First-principles data

formula	space group	functional	remark	result
HgNi2TeO6	R3	r2SCAN+U shifted to the HSE06 gap	-	long-wavelength refractive index 2.15; high-frequency dielectric constant 4.60; n at 589 nm 2.24; birefringence Δn at long wavelengths 0.059; Δn at 589 nm 0.072; photon energy at which the direct absorption coefficient reaches 1 μm⁻¹ 2.72 eV
Ga<sub>3</sub>Ge	#194	r²SCAN	-	average partial charge on gallium by Bader partitioning 0.08 e; average partial charge on germanium by Bader partitioning -0.24 e
ZnFe<sub>4</sub>Hf<sub>5</sub>	#123	r²SCAN	metallic, and in good metals electrons carry most of the heat	ratio of bulk to shear moduli (K/G) 1.99; longitudinal wave velocity 4.38 km/s; shear wave velocity 2.40 km/s; average acoustic velocity 2.68 km/s; Debye temperature 317 K; κ<sub>ph</sub>,min 0.81 W m-1 K-1
Zn<sub>8</sub>CuPt<sub>2</sub>	#71	r²SCAN	-	single-crystal elastic constant C44 44.9 GPa; single-crystal elastic constant C55 76.5 GPa; single-crystal elastic constant C66 12.5 GPa
Tl2AgI3	R-3	r2SCAN+rVV10	-	m*<sub>DOS</sub> (electrons) 0.52 m₀; electron effective density of states (Nc) at 300 K 9.5e+18 per cm³; splitting between the lowest and second-lowest conduction bands 0.47 eV; valence-band hole effective mass 1.3 m₀; valence-band density-of-states effective mass 4.0 m₀; N<sub>v</sub> at 300 K 2e+20 per cm³
AgIrY<sub>2</sub>	#225	r²SCAN	-	interband imaginary permittivity ε″ at 3 eV 9.3; interband imaginary permittivity ε″ at 5 eV 15
PaSc<sub>2</sub>Cs<sub>2</sub>Se<sub>6</sub>	#12	r2SCAN+rVV10	-	average volume per atom 32 A^3/atom
Sn<sub>3</sub>PdRu<sub>2</sub>Mg<sub>3</sub>	#189	r²SCAN	-	C<sub>abs</sub>/V of a small sphere in water (400–700 nm) 15 μm²/μm³; C<sub>abs</sub>/V of a small sphere in water (700–1350 nm) 6.8 μm²/μm³
Fe<sub>6</sub>Mo<sub>2</sub>P<sub>3</sub>	#59	r²SCAN	-	net magnetization 1.2 μ_B/atom
WZnO<sub>3</sub>F<sub>2</sub>	#63	r2SCAN with spin–orbit coupling	-	r2SCAN E<sub>g</sub> w/ SOC 3.87 eV
AlCaGe	#194	r²SCAN	-	(ρλ)_max (worst transport axis) 68.6 ×10⁻¹⁶ Ω m²
InNi<sub>4</sub>La<sub>2</sub>Sb<sub>3</sub>	#115	r²SCAN	-	C<sub>abs</sub>/V of a small sphere in water (400–700 nm) 17 μm²/μm³; C<sub>abs</sub>/V of a small sphere in water (700–1350 nm) 8.8 μm²/μm³